Calculated properties

AlIn₃P₂As₂ on +0.2%-strained Ga₃InAs₄ (anion first) by PBEsol => absolute strain in the barrier layer 1.73 %
MgMo₂B₂ (space group P4/mbm, No. 127) by PBEsol => V/N 11.2 Å³/atom
Li₃AgCl₄ (space group Cm, No. 8) by DD-RSH-CAM with spin-orbit coupling => calculated minimum direct energy gap less the fundamental gap with the dielectric-dependent range-separated hybrid DD-RSH-CAM 0.00 eV
RbGeON (space group Pca2₁, No. 29), no spin by HSE06+D3 => V/N 15.7 Å³/atom
NpOsB₄ (space group Cmmm, No. 65) by the free ion's multiplets => 300 K effective moment of the f-block ion in the free-ion limit 2.9 μB
ZnPdCl4 (space group C2/c), Li on Zn's site by r2SCAN, against HSE06's band edges => defect donor level below the conduction band edge 3.12 eV, height of the impurity acceptor level above the valence-band edge 0.87 eV, distance of the deepest charge transition level from the closer band edge 0.87 eV
Co2Ni3Al4 (space group Cmmm) by r2SCAN => maximum local moment m_max 2.09 μB, magnetization 0.38 T, magnitude of the spin polarization at the Fermi level 25 %, FM stabilisation energy against the most favourable competing order 5 meV per magnetic atom
Hf2As2S7 (space group Pm) by r2SCAN+rVV10 => V/N 25.2 Å³/atom
RaBaO₂ (space group P3̄m1, No. 164) by HSE06 => calculated E_gap 3.14 eV
B20 PtGa(100) surface by r2SCAN => work function 4.61 eV
Nb₄VSn₂Si (space group I4/mcm, No. 140) by PBEsol => formation energy from the elements -0.39 eV/atom
Mg₂OsH₆ (space group Fm3̄m, No. 225) by evGW0 => calculated E_gap 5.03 eV